Simulation summary

BaTaP₂ (R-3m); HSE06; calculated bandgap 0.00 eV